| formula | case | functional | remark | Eth (thermochemical, 0 K) [eV] |
|---|---|---|---|---|
| gas-phase dissociative electron attachment e⁻ + YH(OiPr)2 → YH(OiPr) + OiPr⁻ | - | B2GP-PLYP-D3(BJ)//ωB97X-D3(BJ) | not checked against measurements | 3.27 |
| gas-phase dissociative ionization e⁻ + CoFCl(tmeda) → CoFCl⁺ + tmeda + 2 e⁻ | tmeda: tetramethylethylenediamine | PBE0-D3(BJ)//ωB97X-D3(BJ) | not checked against measurements | 12.83 |
| gas-phase ion-pair formation e⁻ + TiCl3(hfac) → TiCl2(hfac)⁺ + Cl⁻ + e⁻ | hfac: hexafluoroacetylacetonato | PBE0-D3(BJ)//ωB97X-D3(BJ) | not checked against measurements | 7.29 |
| gas-phase dissociative ionization e⁻ + Sn(tBu)(NMe2) → Sn(tBu) + NMe2⁺ (rearranged) + 2 e⁻ | - | r²SCAN-D4//ωB97X-D3(BJ) | not checked against measurements | 8.49 |
| gas-phase ion-pair formation e⁻ + ZnMe(OAc) → Zn(OAc)⁺ + CH3⁻ + e⁻ | - | CCSD(T)//ωB97X-D3(BJ) | not checked against measurements | 11.08 |
| the gas-phase dissociative ionization e⁻ + Mg(OH)(dmap) → Mg(dmap)⁺ + OH + 2 e⁻ | dmap: 1-dimethylamino-2-propoxo | ωB97M-V//ωB97X-D3(BJ) | not checked against measurements | 10.72 |
| gas-phase dissociative electron attachment e⁻ + PMe2(NEtMe) → PMe(NEtMe) + CH3⁻ | - | r²SCAN-D4//ωB97X-D3(BJ) | not checked against measurements | 2.78 |
| gas-phase ion-pair formation e⁻ + LaCp2(SH) → LaCp(SH)⁺ + Cp⁻ + e⁻ | - | r²SCAN-D4//ωB97X-D3(BJ) | not checked against measurements | 7.55 |
| gas-phase dissociative electron attachment e⁻ + SnCl2(OiPr) → SnCl2⁻ + OiPr | - | CCSD(T)//ωB97X-D3(BJ) | not checked against measurements | -0.10 |
| gas-phase dissociative ionization e⁻ + Mg(OH)(dmap) → Mg(OH)⁺ + dmap + 2 e⁻ | dmap: 1-dimethylamino-2-propoxo | r²SCAN-D4//ωB97X-D3(BJ) | not checked against measurements | 11.91 |
| the gas-phase ion-pair formation e⁻ + SiCl3(OiPr) → SiCl2(OiPr)⁺ + Cl⁻ + e⁻ | - | CCSD(T)//ωB97X-D3(BJ) | not checked against measurements | 8.34 |
| the gas-phase dissociative ionization e⁻ + SbCl2(NEtMe) → SbCl(NEtMe)⁺ + Cl + 2 e⁻ | - | B2GP-PLYP-D3(BJ)//ωB97X-D3(BJ) | not checked against measurements | 10.07 |
| gas-phase dissociative ionization e⁻ + Mo(NMe2)2 → Mo(NMe2) + NMe2⁺ (rearranged) + 2 e⁻ | - | PBE0-D3(BJ)//ωB97X-D3(BJ) | not checked against measurements | 8.98 |
| gas-phase dissociative electron attachment e⁻ + ScCp2Br → ScCpBr⁻ + Cp | - | B2GP-PLYP-D3(BJ)//ωB97X-D3(BJ) | not checked against measurements; a ground state's spin is unsure | 3.88 |
| dissociative attachment PdF(CH3COCHCOCH3) + e⁻ → PdF + CH3COCHCOCH3⁻ in the gas phase | acac: acetylacetonato | PBE0-D3(BJ)//ωB97X-D3(BJ) | not checked against measurements | 0.09 |
| gas-phase dissociative ionization e⁻ + VPhCl3 → VCl3 + Ph⁺ + 2 e⁻ | - | PBE0-D3(BJ)//ωB97X-D3(BJ) | not checked against measurements | 10.41 |
| the gas-phase dissociative ionization e⁻ + triaz → (CH3)2CHNNNC(CH3)2⁺ + H + 2 e⁻ | parent molecule: the neutral radical of the 1,3-diisopropyltriazenido ligand | CCSD(T)//ωB97X-D3(BJ) | not checked against measurements | 9.41 |
| the gas-phase ion-pair formation e⁻ + B(NH2)(NHtBu)2 → B(NHtBu)2⁺ + NH2⁻ + e⁻ | - | PBE0-D3(BJ)//ωB97X-D3(BJ) | not checked against measurements | 9.32 |
| electron-attachment-induced cleavage of vapor-phase FeCl2(CO)2 into neutral FeCl(CO)2 and the atomic chlorine anion | - | CCSD(T)//ωB97X-D3(BJ) | not checked against measurements; a ground state's spin is unsure | -0.02 |
| gas-phase dissociative ionization e⁻ + SiEt4 → SiEt3⁺ + C2H5 + 2 e⁻ | - | CCSD(T)//ωB97X-D3(BJ) | not checked against measurements | 9.83 |
| gas-phase dissociative ionization e⁻ + NiH(iPr-amd) → Ni(iPr-amd) + H⁺ + 2 e⁻ | iPr-amd: N,N'-diisopropylacetamidinato | B2GP-PLYP-D3(BJ)//ωB97X-D3(BJ) | not checked against measurements | 15.63 |
| gas-phase dissociative electron attachment e⁻ + Co(CO)(NO)(thf) → Co(CO)(thf)⁻ (as loosely held pieces) + NO | thf: tetrahydrofuran | B2GP-PLYP-D3(BJ)//ωB97X-D3(BJ) | not checked against measurements; the double hybrid and the other functionals disagree | 1.27 |
| the gas-phase dissociative ionization e⁻ + IrCp(vtms) → Ir(vtms)⁺ (rearranged) + Cp + 2 e⁻ | vtms: vinyltrimethylsilane | B2GP-PLYP-D3(BJ)//ωB97X-D3(BJ) | not checked against measurements | 10.19 |
| the gas-phase dissociative electron attachment e⁻ + Hf(NMe2)3(SMe) → Hf(NMe2)2(SMe)⁻ + NMe2 | - | ωB97M-V//ωB97X-D3(BJ) | not checked against measurements | 3.93 |
| gas-phase dissociative ionization e⁻ + AsCl2(hmds) → AsCl(hmds) + Cl⁺ + 2 e⁻ | hmds: bis(trimethylsilyl)amido | B2GP-PLYP-D3(BJ)//ωB97X-D3(BJ) | not checked against measurements | 16.07 |